First-principles data

GeTe [R3m], polar rhombohedral structure, in biaxial tension in (11-20), equal strains in the plane, free along its normal / DFT-r2SCAN / Ge-Te bond length (most elongated bond) under a biaxial strain of 0%: 3.297 angstrom / Ge-Te bond length (most elongated bond) under a biaxial strain of 0.8%: 3.335 angstrom / Ge-Te bond length (most elongated bond) under a biaxial strain of 2%: 3.396 angstrom / Ge-Te bond length (most elongated bond) under a biaxial strain of 4%: 3.497 angstrom / Ge-Te bond length (most elongated bond) under a biaxial strain of 6%: 3.591 angstrom